(111)-oriented bixbyite In2O3 with a bare surface, F atom (bonded to In of the surface) of reacted ClF3 (split into ClF2 (on In and O) and F (on In)), coverage = 0.56/nm2 by HSE06 ΔSCF on r2SCAN+rVV10 geometries (remark: its lab check passed, but had no case like this; other products may be lower) -> F 1s binding energy (referenced to the vacuum level of the adsorbate-free surface, calibrated to one measured line) 688.82 eV
amorphous indium gallium zinc oxide with an atomic ratio of In:Ga:Zn = 4:1:1, O atom (bonded to 3 In; 2.29 Å from the defect) at interstitial H (charge -1; as a hydroxyl; nearest metals Zn at 2.4 Å, In at 2.6 Å, In at 2.7 Å, In at 3.0 Å and In at 3.3 Å) by LAK on r2SCAN geometries (remark: such values missed their lab check; a learned potential made the glass; metals trap two of the electrons, and in HSE06 such forms are almost never as stable as charge +1; includes a lasting rearrangement of the glass) -> electric quadrupole coupling constant C_Q of the O-17 nucleus 4.74 MHz
bare bixbyite Y2O3(111), etch step Br2(g) → Br (on 1 O) + Br (on 3 Y) (Br2 breaking its Br-Br bond), 1.94 nm² cell by rev-vdW-DF2//r2SCAN+rVV10 (remark: not checked against measurements) -> ΔE (separated reactants → product) -1.84 eV
amorphous InGaZnO4 with a surface OH density of 6.9 nm⁻², surface In atom (bonded to 4 O, and to O of the adsorbate; 0.7 Å below the adsorbate-free surface's top heavy atom) beside the adsorbed product of the step O-In(acac)2* + H2O → O-In(OH)(acac)* + Hacac (earlier: In(acac)3 binds at O-H and loses acac as Hacac), coverage = 0.86/nm2 by r2SCAN+rVV10 (remark: one small patch, and a learned potential made the glass; the surface is metastable, as it has a lower form; the product may have lower forms) -> shortest In–O bond length 2.05 Å, d_max(In–O) 2.21 Å, indium–oxygen bond distance to the adsorbate 2.18 Å
hydroxylated β-Ga2O3(010) surface with 5.8 terminal and 5.8 bridging OH groups per nm², surface O atom (bonded to H and Ga, and to Al of the adsorbate; 0.1 Å below the adsorbate-free surface's top heavy atom; one of 2 alike) beside the adsorbed product of the step O-H* + AlMe3 → O-AlMe2* + CH4, coverage = 0.73/nm2 by PBEsol ΔSCF on r2SCAN+rVV10 geometries (remark: its lab check passed, but had no case like this; the product may have lower forms) -> O 1s binding energy (referenced to the vacuum level of the adsorbate-free surface, calibrated to one measured line) 536.73 eV, O 1s CLS relative to the substrate component 0.96 eV
monoclinic hafnium dioxide (P2_1/c), aluminum-aluminum pair (AlHf–AlHf), total spin moment of 1 μB in the -1 charge state and 0 μB in the -2 charge state, with a metastable structure in the -1 charge state by DD-r2SCAN (remark: one charge is never the lowest (negative U); from an extrapolated curve; such barriers missed their lab check, and real ones can be far lower) -> ΔE_b for e⁻ capture (Marcus), initial charge state -1 2.45 eV
beta-trisilicon tetranitride, iridium interstitial defect (Ir(i)), charge -2, spin 1/2, about C3h symmetry, nucleus: Si with 4 N at 1.71 to 1.74 Å, 3.98 Å from the atom with the most spin, mean of 6 alike by DD-PBE0 on HSE06 geometries (remark: this charge is never the stable one; the isotropic part lacks core polarization) -> ²⁹Si isotropic hf coupling (A_xx + A_yy + A_zz)/3 1.08 MHz, anisotropic part b of the silicon-29 hyperfine interaction (where A∥ = a + 2b) -0.34 MHz
amorphous Ga-Zn oxide (Ga:Zn = 1:2), Ga atom (bonded to 4 O at 1.83 to 1.87 Å), defect-free, quenched sample 3 by HSE06 on r2SCAN geometries (remark: such values missed their lab check; a learned potential made the glass; the sign means little, as η is near 1) -> NQCC C_Q for Ga-71 -10.0 MHz
the first intermediate in the aqueous cleavage of the Si-H bond of SiH2(NH2)-H (a cluster model of hydrogen-rich nitride or polysilazane) by HF, 3 further explicit waters, etchant at 1 mol/L, associative path; at this point: adduct by B3LYP-D4/C-PCM -> Si(central)–H(leaving) bond length 1.482 Å, Si–F distance to the incoming group 1.766 Å, angle between the newly bound group and the leaving group at the reaction center 93 °
bare TiN (100) substrate, Br atom (in Br3Si; bonded to Si) of reacted SiBr4 (split into Br3Si (on Ti) and Br (on Ti)), coverage = 0.86/nm2 by PBEsol ΔSCF on r2SCAN+rVV10 geometries (remark: its lab check passed, but had no case like this; other products may be lower; a charge-transfer final state, so the main line may lie higher) -> Br 3d5/2 BE (vs. E_F, one-point calibration to experiment) 69.71 eV
a-InGaO (In:Ga = 1:2), O atom (bonded to 2 In and 2 Ga; 2.64 Å from the defect) at an O vacancy (charge +2; the missing O was bonded to 3 In and 1 Ga; nearest metals In at 2.3 Å, In at 2.3 Å, Ga at 2.5 Å, In at 2.9 Å and Ga at 3.6 Å) by r2SCAN meta-GGA (remark: such values missed their lab check; a learned potential made the glass; includes a lasting rearrangement of the glass) -> electric quadrupole coupling constant C_Q of the O-17 nucleus 0.82 MHz, EFG tensor asymmetry 0.70
LiF(100) slab, ligand transfer F* + SiHCl3 → Cl* + SiHFCl2, which hands Cl to a top Li atom (originally bonded to 5 F), 1.18 nm² slab cell by r2SCAN+rVV10 -> new chlorine–lithium bond length in the product 2.36 Å